[LAK on r²SCAN geometries] a-InGaZnO4 (cooling rate 270 K/ps), O atom (bonded to 2 Ga and 1 Zn; 3.35 Å from the defect) at interstitial H (charge -1; as a hydroxyl; nearest metals Zn at 2.4 Å, Zn at 2.4 Å, In at 2.5 Å, Ga at 2.6 Å and In at 2.6 Å) (remark: such values missed their lab check; a learned potential made the glass; metals trap two of the electrons, and in HSE06 such forms are almost never as stable as charge +1): quadrupole coupling C_Q of ¹⁷O = 5.46 MHz